Relaxed structures from a DFT study of Ca on Cd's site at the I2 stacking fault on (0001) in CdSe (P63mc)

They can include metastable forms, forms that only their symmetry keeps from distorting, and reference structures, such as a clean host or a free molecule. Many lattices were held, and may come from another functional. Learned potentials proposed many of the starting structures, and made any amorphous part.

A periodic cell with the fault and a point defect at one site (1 Ca, 95 Cd and 96 Se atoms), relaxed in r2SCAN:
192
Lattice="13.0401 -7.5287 0 0 15.0574 0 -2.1733 -1.2548 28.355" pbc="T T T"
Cd 6.508 -3.756 0.003
Cd 10.829 -3.723 0.002
Cd 4.403 0.012 0
Cd 8.694 0 0.017
Cd 10.85 3.711 0
Cd 2.211 3.809 0.001
Cd 6.533 3.772 0.005
Cd 0 7.514 0.004
Cd 4.347 7.529 0.016
Cd 8.638 7.541 0
Cd 2.191 11.239 0.003
Se 6.519 -3.763 2.668
Se 10.865 -3.764 2.669
Se 4.345 0.003 2.666
Se 8.692 0.002 2.678
Se 2.174 3.764 2.667
Se 6.52 3.766 2.669
Se 10.867 3.764 2.667
Se -0.001 7.529 2.669
Se 4.346 7.53 2.677
Se 8.693 7.532 2.667
Se 2.171 11.294 2.669
Se -0.002 0.001 2.777
Cd 4.345 -2.507 3.549
Cd 10.853 -6.264 3.587
Cd 8.692 -2.509 3.554
Cd 2.185 1.262 3.588
Cd 6.517 1.257 3.553
Cd 10.867 1.257 3.554
Cd 0.001 5.019 3.551
Cd 4.346 5.019 3.553
Cd 8.695 5.021 3.551
Cd 2.171 8.786 3.554
Cd 6.521 8.785 3.553
Cd -0.002 12.534 3.587
Se 10.855 -6.268 6.246
Se 4.344 -2.508 6.214
Se 8.691 -2.509 6.217
Se 2.182 1.261 6.246
Se 6.519 1.257 6.217
Se 10.865 1.254 6.217
Se -0.002 5.018 6.216
Se 4.346 5.02 6.217
Se 8.694 5.021 6.215
Se 2.171 8.783 6.217
Se 6.518 8.785 6.216
Se -0.002 12.536 6.245
Cd 6.517 -3.763 7.096
Cd 10.863 -3.756 7.109
Cd -0.001 0 7.093
Cd 4.354 -0.003 7.109
Cd 8.691 0.001 7.095
Cd 2.173 3.774 7.108
Cd 6.52 3.766 7.097
Cd 10.858 3.759 7.109
Cd -0.002 7.527 7.097
Cd 4.345 7.529 7.095
Cd 8.683 7.526 7.109
Cd 2.179 11.288 7.108
Se 6.518 -3.764 9.759
Se 10.866 -3.762 9.77
Se -0.001 0 9.76
Se 4.349 0 9.769
Se 8.693 0 9.758
Se 2.173 3.769 9.769
Se 6.52 3.766 9.76
Se 10.863 3.764 9.77
Se -0.002 7.529 9.76
Se 4.345 7.53 9.757
Se 8.69 7.527 9.77
Se 2.174 11.293 9.769
Cd 10.867 -6.275 10.639
Cd 4.348 -2.51 10.641
Cd 8.69 -2.509 10.636
Cd 2.172 1.255 10.634
Cd 6.523 1.257 10.637
Cd 10.865 1.253 10.637
Cd -0.001 5.022 10.642
Cd 4.349 5.023 10.637
Cd 8.69 5.019 10.645
Cd 2.172 8.782 10.637
Cd 6.517 8.785 10.636
Cd -0.002 12.55 10.638
Se 10.868 -6.275 13.3
Se 4.346 -2.507 13.301
Se 8.692 -2.512 13.297
Se 2.174 1.256 13.295
Se 6.525 1.258 13.297
Se 10.868 1.254 13.297
Se 0.001 5.018 13.301
Se 4.351 5.023 13.297
Se 8.695 5.021 13.305
Se 2.171 8.784 13.297
Se 6.519 8.785 13.297
Se 0 12.55 13.299
Cd 8.694 -5.021 14.176
Cd 2.172 -1.252 14.177
Cd 6.521 -1.252 14.172
Cd 10.866 -1.256 14.17
Cd 0.001 2.507 14.177
Cd 4.349 2.511 14.168
Cd 8.698 2.511 14.178
Cd 2.176 6.274 14.171
Cd 6.523 6.278 14.178
Cd 10.868 6.275 14.182
Cd -0.002 10.04 14.176
Cd 4.345 10.039 14.17
Se 8.693 -5.024 16.838
Se 2.17 -1.252 16.838
Se 6.52 -1.254 16.832
Se 10.867 -1.256 16.83
Se 0.001 2.505 16.838
Se 4.348 2.51 16.828
Se 8.699 2.511 16.839
Se 2.174 6.273 16.831
Se 6.524 6.278 16.839
Se 10.868 6.275 16.843
Se -0.005 10.04 16.837
Se 4.346 10.038 16.829
Cd 6.519 -3.764 17.709
Cd 10.867 -3.765 17.708
Cd -0.002 -0.001 17.732
Cd 4.347 0.002 17.71
Cd 8.694 -0.001 17.71
Cd 2.175 3.764 17.709
Cd 6.52 3.764 17.708
Cd 10.867 3.769 17.731
Cd 0 7.528 17.709
Cd 4.346 7.53 17.711
Cd 8.697 7.527 17.732
Cd 2.173 11.293 17.708
Se 6.517 -3.764 20.371
Se 10.867 -3.762 20.369
Se -0.005 -0.003 20.396
Se 4.349 0.003 20.371
Se 8.695 -0.003 20.372
Se 2.178 3.765 20.371
Se 6.519 3.763 20.369
Se 10.867 3.772 20.395
Se -0.001 7.525 20.371
Se 4.345 7.532 20.372
Se 8.7 7.525 20.396
Se 2.176 11.292 20.369
Cd 8.693 -5.012 21.247
Cd 2.18 -1.258 21.247
Cd 0.002 2.517 21.247
Cd 8.689 2.506 21.247
Cd 2.174 6.274 21.25
Cd 6.514 6.271 21.247
Cd 0.006 10.034 21.246
Cd 6.52 -1.255 21.25
Cd 10.868 -1.256 21.256
Cd 4.348 2.51 21.256
Cd 10.868 6.274 21.306
Cd 4.346 10.039 21.256
Se 8.695 -4.999 23.908
Se 2.19 -1.265 23.909
Se 6.52 -1.254 23.912
Se 10.867 -1.254 23.92
Se 0 2.53 23.908
Se 4.347 2.51 23.92
Se 8.677 2.5 23.908
Se 2.174 6.274 23.912
Se 6.504 6.263 23.908
Se 0.018 10.03 23.908
Se 4.348 10.038 23.92
Se 10.866 6.275 23.977
Cd 6.518 -3.76 24.799
Cd 10.868 -3.76 24.812
Cd 0.037 0.022 24.775
Cd 4.352 0.001 24.799
Cd 8.692 -0.005 24.799
Cd 10.868 3.722 24.776
Cd 2.177 3.769 24.799
Cd 6.518 3.762 24.812
Cd 0.003 7.525 24.798
Cd 4.342 7.53 24.799
Cd 8.655 7.551 24.778
Cd 2.178 11.29 24.812
Se 0.133 0.078 27.425
Se 10.868 3.611 27.426
Se 8.562 7.604 27.427
Se 10.866 -3.778 27.477
Se 6.489 -3.742 27.463
Se 4.382 0.017 27.463
Se 8.69 -0.038 27.463
Se 2.206 3.786 27.463
Se 6.533 3.771 27.478
Se 0.003 7.49 27.462
Se 4.312 7.546 27.463
Se 2.161 11.3 27.478
Ca -2.17 -1.255 28.312
